| formula | method | remark | step-down hop rate per path at 25 °C [s⁻¹] | step-down hop rate per path at 100 °C [s⁻¹] | step-down hop rate per path at 250 °C [s⁻¹] | step-down hop rate per path at 400 °C [s⁻¹] |
|---|---|---|---|---|---|---|
| a single Cu adatom at an A step (with a square microfacet) of Ag(111) | transition-state theory on RPBE with r²SCAN+rVV10's prefactor | the same calculation in r2SCAN+rVV10 missed its lab check on barriers | 1.4e+06 | 2.5e+07 | 6.5e+08 | 4e+09 |